DFT results

According to LDA, the Ti2SnN(11-20) surface (space group R3m) (d_slab = 9.2 Å) (remark: doubtful: it includes the strain energy of another functional's geometry) has a γ_surf of 1.83 J m-2.
According to PBEsol, a neutral Vac(Y) center (next to 8 Ni and 6 Y) in Y3Ni2Zn (space group P4/mmm) (24-site supercell, all Δμ = 0 relative to the elemental phases) has a formation energy of 2.32 eV.
At the PBEsol+D3(BJ) level, the (010) surface of Ga2AlP2Sb (space group Cm) (4.0 Å film) shows an electron affinity χ of 3.74 eV.
According to r2SCAN, Mg6Sn2O (space group P-3m1) has a calculated bandgap energy of 0.00 eV.